formula & space group & system & functional & remark & result \\
\hline
gas-phase ion-pair formation e⁻ + AlEtCl2 → AlEtCl⁺ + Cl⁻ + e⁻ & - & - & PBE0-D3(BJ)//ωB97X-D3(BJ) & not checked against measurements & 0 K thermochemical threshold energy 8.36 eV \\
a-HfO$_2$ slab with 6.7 surface OH per nm² & - & reaction OH* + nPrCOOH → C4H7O2* + H2O (nPrCOOH = butanoic acid), 1.19 nm² cell, gas at 10 Pa & transition-state theory on r2SCAN+rVV10 & this method missed its lab check on sticking probabilities; an upper limit; no saddle was found; one patch of a glass that a learned potential made; with estimated vibrations & log10 of the reactive sticking coefficient at 250 °C 0.0 \\
RhAl (rhodium aluminide) & Pm$\bar{3}$m & C trapped at a vacancy of Al, C next to 1 Al and 4 Rh & r2SCAN & not checked against measurements & binding energy E$_b$ between the vacancy and the C interstitial (zero-point vibrations omitted, positive if binding is favourable) 0.53 eV; vacancy trapping energy of interstitial carbon with zero-point correction (positive when trapping is favorable) 0.56 eV \\
fluorinated alpha-Al$_2$O$_3$(0001) with 15.3 × 10¹⁴ bridging F atoms/cm² & - & surface Al atom (bonded to 3 O and 2 F; 1.2 Å below the adsorbate-free surface's top heavy atom) beside reacted SiH2 (turned into FH2Si (with F from the slab, on Al)), coverage 0.73 per nm² & r2SCAN ΔSCF on r2SCAN+rVV10 geometries & its lab check passed, but had no case like this; other products may be lower & Al 2p3/2 chemical shift referenced to the substrate's own Al 2p3/2 line 0.30 eV; Al 2p3/2 core-level shift excluding final-state screening, relative to the same line of the substrate 0.38 eV; ΔBE_final(Al 2p3/2) vs. substrate peak -0.08 eV \\
Ir(111) with 1.0×10¹⁴ cm⁻² O adsorbed on the terrace & - & etch step *IrO2 + *O → IrO3(g) (the Ir is an adatom, and takes O from the terrace), 1.02 nm² cell & rev-vdW-DF2//r2SCAN+rVV10 & not checked against measurements & surface reaction energy before product desorption 0.92 eV \\
amorphous SiO$_2$ surface with OH at an areal density of 4.1 nm⁻² & - & C atom (in a molecule with no bond to the surface; bonded to H and 2 C) of intact adsorbed acetylacetone (enol), coverage 0.69 per nm² & HSE06 ΔSCF on r2SCAN+rVV10 geometries & not checked against measurements; one small patch, and a learned potential made the glass; the surface is metastable, as it has a lower form & shift in carbon 1s binding energy from that of carbon bonded to hydrogen and 2 carbon atoms in acetylacetone vapour -0.09 eV \\
product complex of the gas-phase protolysis Cu(iPr-amd) + CH3OH → Cu(CH3O) + HiPr-amd & - & singlet; HiPr-amd: N,N'-diisopropylacetamidine, iPr-amd: N,N'-diisopropylacetamidinate & ωB97X-D3(BJ) & - & H–N separation for the bond created by the reaction 1.01 Å; H–N Mayer BO (bond made in the reaction) 0.98 \\
amorphous In-Ga-Zn oxide (In:Ga:Zn = 3:2:1) & - & In atom (bonded to 6 O; 3.05 Å from the defect) at an O vacancy holding one H (charge -1; as H on metal; the missing O was bonded to 2 In and 2 Ga; nearest metals In at 2.0 Å, In at 2.3 Å, Ga at 2.3 Å, Ga at 2.3 Å and In at 2.9 Å) & LAK on r2SCAN geometries & such values missed their lab check, which had only other elements; a learned potential made the glass; it may ionize in a larger cell; metals trap two of the electrons, and in HSE06 such forms are almost never as stable as charge +1 & ¹¹⁵In quadrupolar coupling constant C_Q -306 MHz \\
Ga$_5$Ni & I4/mcm & r2SCAN structure & r2SCAN + Boltzmann transport with a constant mean free path & not checked against measurements & relative resistivity change in a transverse magnetic field (orbital effect, averaged over three axes, B times mean free path of 100 T nm) 4.1 %; relative resistivity change in a transverse magnetic field (orbital effect, averaged over three axes, B times mean free path of 1000 T nm) 110 %; orbital Δρ$_∥$/ρ$_0$ averaged over three axes at Bℓ = 100 T·nm 2.2 %; orbital Δρ$_∥$/ρ$_0$ averaged over three axes at Bℓ = 1000 T·nm 30 % \\
Li-Ga co-doped h-BN-like ZnO (4.17% Li, 4.17% Ga of cation sites), constrained to be planar & - & stress-free, one quasi-random Zn44Li2Ga2O48 cell & HSE06 on r2SCAN+rVV10 geometries & this method missed its lab check & theoretical E$_{gap}$ (counting any defect levels) 2.6 eV \\
gaseous PMe3 & - & name: trimethylphosphine & ωB97M-V//ωB97X-D3(BJ) & - & P 3p contribution to the hole orbital after ionisation without geometry relaxation 65 %; P 3s contribution to the hole orbital after ionisation without geometry relaxation 14 %; H 1s contribution to the hole orbital after ionisation without geometry relaxation 11 %; C 2p contribution to the hole orbital after ionisation without geometry relaxation 9 %; √⟨r²⟩ of the orbital emptied upon vertical ionization 1.6 Å \\
B segregant at the Ta-terminated Ir(111)/WC-type TaN(0001) coincidence interface & - & one solute atom per 1.02 nm², matched at 16:13 surface cells, rotated by 13.9°, TaN strained by 2.7% and 2.7% & r2SCAN & this method missed its lab check; an idealized interface, with no sites tried inside the TaN; the host has moments that may be an artifact; the conductor would break within itself first & Rice-Wang embrittlement energy per solute atom, signed negative for embrittlers and positive for cohesion enhancers, solute ending up on the Ir fracture surface -0.36 eV; change in work of separation per unit area (solute on the Ir fracture surface) -0.06 J/m² \\
Al diffusion along the coincidence interface of Cu(111) with β-Si3N4(0001) & - & matched at 9:1 surface cells, rotated by 0°, Si3N4 strained by -0.3% and -0.3% & r2SCAN & this method missed its lab check; an idealized interface & E$_m$ of the Al–vacancy complex on Cu sites, ∥ [$\bar{1}$01] 1.27 eV; E$_m$ of the Al–vacancy complex on Cu sites, ∥ [1$\bar{2}$1] 1.27 eV; E$_m$(Al_i) along [$\bar{1}$01], interstitial or interstitialcy 2.07 eV; E$_m$(Al_i) along [1$\bar{2}$1], interstitial or interstitialcy 2.07 eV \\
disordered RuO$_2$ adlayer on Ru(0001) with surface OH coverage of 3.8 per nm² (model of native RuOx on Ru) & - & reaction Ru(tmm)(CO)3 → Ru(tmm)(CO)2* + CO (Ru(tmm)(CO)3 = tricarbonyl(trimethylenemethane)ruthenium) at a full inhibitor layer of bis(dimethylamino)dimethylsilane (bound by SiMe2(NMe2)2 + H* → SiC4H12N* + C2H7N; 1.9 per nm²), less one molecule per cell,, 1.57 nm² cell & rev-vdW-DF2//r2SCAN+rVV10 & not checked against measurements; its electronic state is in doubt; one patch of a glass that a learned potential made & ΔE, separated reactants → adsorbed products 0.17 eV; reaction energy from the separated reactants to the separated products 0.41 eV \\
amorphous InGaZnO$_4$ (a-InGaZnO$_4$) & - & O atom (bonded to 2 In and 1 Ga; 3.11 Å from the defect) at an O vacancy (charge 0; the missing O was bonded to 3 In and 1 Zn; nearest metals Zn at 1.6 Å, In at 2.0 Å, In at 2.3 Å, In at 2.5 Å and Zn at 3.0 Å) & r2SCAN & not checked against measurements; a learned potential made the glass; with the core hole its sign may differ & initial-state O 1s core-level binding energy shift relative to the O average in the defect-free film 0.15 eV; initial-state O 1s core-level binding energy shift relative to the same atom in the defect-free structure 0.25 eV \\
MoO$_2$I adsorbed on the Mo(110) surface & - & - & optB88-vdW//rev-vdW-DF2 & the same calculation in rev-vdW-DF2 missed its lab check on binding energies; a bond is so stretched that an adsorbate may be little more than its pieces; some starts fell apart, so it may be short-lived & ΔG$_{ads}$ (harmonic approximation, 200 °C, 10 Pa) -4.70 eV; ΔG$_{ads}$ (harmonic approximation, 300 °C, 10 Pa) -4.39 eV; ΔG$_{ads}$ (harmonic approximation, 400 °C, 10 Pa) -4.08 eV \\